Within DFT (PBEsol), GaNi₂Sc [Cmcm] is found to have a density of 6.906 g/cm³, a mean distance to the nearest neighbour of 2.480 Å, a lattice constant a of 3.477 Å, a lattice constant b of 9.722 Å, a lattice constant c of 6.603 Å and a mean distance from the Ni site to its 9 nearest neighbours of 2.606 Å.
Within N12, YScSb [I4/mmm] (remark: without LO-TO splitting) is found to have a highest zone-center phonon of 263 cm-1.
AlGa₂InMn₂ [Cm] was studied in DFT (r2SCAN) (remark: doubtful), where its energy relative to the Amm2 order equals 3.518 meV/atom.
Within rSCAN, titanium disulfide [Pa3̄] is found to have a density of states within about 0.4 eV of the Fermi level of 0.530 states/eV per atom.